According to r2SCAN+D3(BJ), Cu2V2O7 (010) (space group Fdd2) (10.2 Å film) (remark: not the ground state) has a largest single-site spin moment (m_max) of 0.686 Bohr magnetons.
According to HSE12, NbPtSi (001) (space group Pnma) (11.0 Å film) (remark: doubtful: it includes the strain energy of another functional's geometry) has a surface energy γ of 2.5 J m-2.
According to PBEsol, Ca2LaTaO6 (space group C2/m) has a formation energy per atom of -3.1 eV atom⁻¹.
At the PBEsol level, Br incorporated on the I sublattice in a sheet of La2GeI2 (1 in 14) (remark: doubtful: the result may have an error that comes from the set-up or the analysis) shows a VBM depth below vacuum of 4.8 eV.